According to r2SCAN+rVV10, an O atom (bonded to 2 O) of intact adsorbed O3 on fluorinated m-HfO2(001) with 7.6 bridging F/nm² (coverage 0.95 per nm²) (remark: one of several forms of this termination; the surface is metastable, as it has a lower form) has an O-O bond length (min) of 1.25 Å, a longest O–O bond length of 1.28 Å and a Δz above the uppermost heavy atom of the adsorbate-free surface of 1.8 Å.